Calculated properties

Task: estimate the r²SCAN+rVV10 result for antipolar orthorhombic HfO2 (Pbca) with Y substituting 12.5% of cation sites and 3.12% compensating O-site vacancies, dopants ordered plane by plane into adjacent cation planes perpendicular to the polar phase's b axis (σ = 0, Hf28Y4O62 supercell) (remark: not checked against measurements).
Answer: ΔE relative to the polar Pca2_1 phase 0.8 meV per formula unit

Task: estimate the r²SCAN+rVV10//rev-vdW-DF2 result for the reaction Ni(CH2CHCH2)* → Ni(CH2CCH2)* + H* on Ni-terminated δ-Ni2Si(100) (axes b < a < c) precovered with 8.6 SiCl per nm² (lateral cell area: 1.05 nm²) (remark: the same calculation in rev-vdW-DF2 missed its lab check on clean surfaces' barriers; the layer rearranges into a lower form than its reference; the layer has a lower arrangement that the search missed; counts from the reactant's rearranged layer; the top may be too high, as its layer is in a higher form than the reactant's; a lower path may have been missed; no saddle, and the path may rise further).
Answer: energy of the highest point on the proposed path relative to the adsorbed reactant 2.93 eV